orthorhombic Fe12SiB5 [#71]; r2SCAN + spin-orbit coupling; μ_orb of Si (spins ∥ c): -0.001 Bohr magnetons; Si orbital magnetic moment (spin quantization axis along b): -0.002 Bohr magnetons
tetragonal YMnCoSi2 [#119]; r2SCAN + spin-orbit coupling; μ_orb of Mn (spins ∥ c): 0.016 Bohr magnetons; orbital moment μL of Mn for spins parallel to the a axis: 0.021 Bohr magnetons
Cs2NiMnS4 [Fddd]; r2SCAN + spin-orbit coupling; Mn orbital magnetic moment (spin quantization axis along b): 0.003 Bohr magnetons; μ_orb of Mn (spins ∥ c): 0.003 Bohr magnetons
orthorhombic CrFeP2 [#26]; r2SCAN + spin-orbit coupling; μ_orb of Cr (spins ∥ c): -0.006 Bohr magnetons; μ_orb of Fe (spins ∥ c): 0.026 Bohr magnetons; orbital moment μL of Cr for spins parallel to the a axis: 0.009 Bohr magnetons; orbital moment μL of Fe for spins parallel to the a axis: 0.028 Bohr magnetons